Computed values

Formula & Symmetry & Case & Method & Remark & Result \\
\hline
orthorhombic Ba2TaNbO7 & Amm2 & - & SevenNet-l3i5 (machine-learned potential) & - & lowest q = 0 optical phonon frequency ν_opt (minus sign if imaginary) -50.85 cm-1 \\
Cr2TaMoC4 & Cm & - & r2SCAN meta-GGA & - & E_form 0.00 eV/atom \\
Ba3SrW2O6F8 & P1 & - & r2SCAN meta-GGA & - & average volume per atom 15.3 Å³ per atom \\
rhombohedral Nb7Ni6 & R-3m & +1% axial strain in the [1-100] direction & r2SCAN meta-GGA & - & average volume per atom 14.4 Å³ per atom \\
cubic HgMoF6 & Fm-3m & - & rev-vdW-DF2 & doubtful & average volume per atom 35.1 Å³ per atom \\
orthorhombic Mo3PtB4 & Pmmm & - & r²SCAN+rVV10 & - & near-Fermi-level density of states (DOS, window half-width ≈ 0.2 eV) 0.448 states/eV per atom \\
tetragonal Sr4CuAuAs2 & P4/mmm & - & DFT (PBEsol) & - & elastic modulus C44 24.47 GPa; Poisson's ratio (Voigt–Reuss–Hill average) 0.235; polycrystalline longitudinal sound velocity 3.747 km s⁻¹; polycrystalline transverse sound velocity 2.205 km s⁻¹; Debye temperature ΘD from the average sound velocity 244.9 K \\
hexagonal Ti2PSb & P6_3/mmc & -1% axial strain in the [11-20] direction & HSE12s & - & computed band gap Eg 0.00 eV \\